Calculated properties

Y2ScAlS6 (R3)
functional: TM
hole mass (harmonic mean over directions): 0.536 m_e

Sr2WAlO6 (Fm-3m, No. 225)
functional: DFT-PBEsol
formation energy: -2.83 eV per atom

ZrHfAg (P4/nmm, No. 129), with the lattice vectors of ZrTaAg
functional: DFT-r2SCAN
resistivity times mean free path, ρλ (along c): 17.38 10⁻¹⁶ Ω m²

Ca3AlO4F (I4/mcm, No. 140)
functional: DFT-PBEsol
calculated band gap: 4.78 eV

TaNiSi (F-43m, No. 216), biaxial ε_∥ = +1%, (001) plane
functional: HISS
lowest optical phonon at the zone centre (negative if imaginary): 240.4 cm⁻¹

α-TeO2 (P41212, No. 92)
functional: DFT-r2SCAN
static dielectric constant: 21.2
experiment: static permittivity = 23.4 (single crystal, 298 K)

L12 NbIr3, under uniaxial strain of +2% in the [110] direction
functional: DFT-r2SCAN
density: 18.55 g/cm³
mean distance to the nearest neighbour: 2.753 Å
shortest distance from Ir to its first shell of neighbours: 2.753 Å
longest distance from Ir to its first shell of neighbours: 2.812 Å
mean transverse strain: -0.437 %
experiment: unstrained NbIr3 (L12, Pm-3m): density = 18.8 g/cm³

wurtzite BeS, biaxial ε_∥ = +0.75%, (11-20) plane
functional: SCAN0
volume: 14.4 Å³ per atom

AgInGeO4 (I-4, No. 82)
functional: GW (G₀W₀@r2SCAN)
calculated band gap: 2.38 eV

Cu5Si (R32, No. 155)
functional: DFT-HSE06
remark: without LO-TO splitting
highest zone-center phonon frequency: 265 cm⁻¹

SrLaAgSe3 (C2/m, No. 12)
functional: DFT-HSE06
calculated band gap: 1.74 eV

LaPdAs (P63/mmc)
functional: DFT-r2SCAN
volume: 22.4 Å³ per atom

ZrAuAg2 (Pmm2, No. 25)
functional: DFT-PBEsol
remark: without LO-TO splitting
highest zone-center phonon frequency: 170 cm⁻¹

TiN (P-6m2, No. 187)
functional: DFT-HSE06
lowest optical phonon at the zone centre (negative if imaginary): 474.6 cm⁻¹

Ta2RhAu3 (Pm, No. 6)
functional: DFT-HSE06
volume: 16.6 Å³ per atom

BSiPN4 (R3)
functional: r2SCAN+D4
static dielectric constant: 6.4

Zr4ZnGa (I422, No. 97)
functional: r2SCAN+SOC
density of states within about 0.4 eV of the Fermi level: 0.881 states/eV per atom

TiRh2Li (P4/mmm, No. 123)
functional: DFT-r2SCAN
resistivity from phonons at 300 K (in the basal plane): 6.508 μΩ cm
resistivity from phonons at 300 K (along c): 6.102 μΩ cm
electron-phonon coupling constant λ: 0.182
electrons' mean free path at 300 K: 18.09 nm

In5PAsSb3 (Imm2)
functional: DFT-r2SCAN
density: 5.460 g/cm³
mean distance to the nearest neighbour: 2.727 Å
lattice constant a: 4.489 Å
lattice constant b: 4.489 Å
lattice constant c: 31.55 Å
mean distance from the In site to its 4 nearest neighbours: 2.746 Å

In3Ga2P2Sb3 (C2, No. 5)
functional: MACE-MPA-0 (machine-learned potential)
elastic Debye temperature: 231.5 K

Y4AsP2Se (P2/m, No. 10), biaxial ε_∥ = -1.5%, (001) plane
functional: DFT-r2SCAN
remark: without LO-TO splitting
highest zone-center phonon frequency: 315 cm⁻¹

Ni5As (Cmmm, No. 65)
functional: MACE-MPA-0 (machine-learned potential)
formation energy: -0.10 eV per atom

VMo6 (R-3m)
functional: PET-OMat-S (machine-learned potential)
volume: 15.4 Å³ per atom

Ag2HgGeSe2Te2 (Fmm2, No. 42)
functional: PET-MAD-S 1.6 (machine-learned potential)
lowest optical phonon at the zone centre (negative if imaginary): 18.94 cm⁻¹